Simulation summary

compound  case  method  remark  activation barrier from the adsorbed reactant [eV]
the reaction Ru(C2H5)Cp(CO)2* → Ru(C2H5)(CO)2* + (Cp)* on Ru(0001) precovered with 3.1 C2H5 per nm²  1.59 nm² cell  optB88-vdW//rev-vdW-DF2  the same calculation in rev-vdW-DF2 missed its lab check on clean surfaces' barriers; the barrier may be too high, as the path starts above the reactants' lowest state; the path may rise further; only an estimate, as no saddle converged  0.73